Hg8Zn3NiTe12 (P1), (10-1) facet; r2SCAN+rVV10 (remark: may be polar); specific surface energy 0.4 J/m²
RbYMnWO6 (P21), (001) facet; r2SCAN+U; specific surface energy 0.4 J/m²
Cu2ScO4 (C2/c), (20-1) surface; r2SCAN; specific surface energy 1.5 J/m²
ErNb2Fe9 (R-3m), (11-20) surface; r2SCAN; specific surface energy 2.4 J/m²
Ta2Si (Fddd), (130) facet; r2SCAN; specific surface energy 2.8 J/m²
Sr6Nb2O11 (P1), (001) facet; r2SCAN; specific surface energy 1.0 J/m²
Ti3Pt (Pm-3n), (100) facet; r2SCAN; specific surface energy 2.2 J/m²
Ta2CrB2 (P4/mbm), (221) facet, spin-paired calculation; r2SCAN; specific surface energy 3.9 J/m²
RbCdBr3 (Pnma), (111) facet; r2SCAN; specific surface energy 0.2 J/m²
Cu4MnTe4 (I-42m), (114) facet; r2SCAN; specific surface energy 0.4 J/m²
Ta3B2 (P4/mbm), (310) facet; r2SCAN; specific surface energy 3.7 J/m²
PrOS (Cmce), (100) facet; r2SCAN; specific surface energy 0.7 J/m²
Ni5GeSi (P4/mmm), (102) facet, spin-paired calculation; r2SCAN; specific surface energy 2.0 J/m²
Ta2AuAl3 (P63/mmc), (10-11) facet; r2SCAN; specific surface energy 2.1 J/m²
Hf3Ru4In (Im-3m), (211) facet; r2SCAN; specific surface energy 2.6 J/m²
Sr16Ru15O48 (P-1), (01-2) facet; r2SCAN; specific surface energy 1.2 J/m²
SrCa7Ta12O38 (R3), (10-14) surface; r2SCAN; specific surface energy 1.0 J/m²
LaNiZn (P-62m), (10-12) facet, spin-paired calculation; r2SCAN; specific surface energy 1.0 J/m²
CuZn18W17N36 (P3m1), (11-1) facet; r2SCAN; specific surface energy 1.9 J/m²
UCo4B (P6/mmm), (10-13) facet; r2SCAN; specific surface energy 2.4 J/m²
Ag2CdSnSe3S (P1), (101) facet; r2SCAN (remark: perhaps lowered by a distortion); specific surface energy 0.4 J/m²
CuGaTeSe (Cc), (010) facet; r2SCAN; specific surface energy 0.4 J/m²
Rb3InSb2 (Ibam), (110) facet; r2SCAN+rVV10; specific surface energy 0.3 J/m²
Cd2TeS (Pna21), (010) surface; r2SCAN+rVV10; specific surface energy 0.4 J/m²
Ba8SrCa7Mo8F56 (P1), (011) facet; r2SCAN+U (remark: perhaps lowered by a distortion); specific surface energy 0.5 J/m²
LaNbO3(TeO3) (P-1), (10-1) facet; r2SCAN; specific surface energy 0.7 J/m²
Cu7Si (Fm-3m), (100) facet; r2SCAN; specific surface energy 1.7 J/m²
Bi8Ge7MoTe20 (Cm), (001) surface; r2SCAN+rVV10; specific surface energy 0.2 J/m²
Ba6Ga2O (P21/c), (010) facet; r2SCAN; specific surface energy 0.3 J/m²
InGa7N8 (Cm), (021) facet; r2SCAN+rVV10; specific surface energy 2.0 J/m²
Ni2TiIn (Fm-3m), (110) facet, spin-paired calculation; PBEsol; specific surface energy 1.7 J/m²
CdIn4As4Se (R3m), (11-26) facet; r2SCAN+rVV10; specific surface energy 0.8 J/m²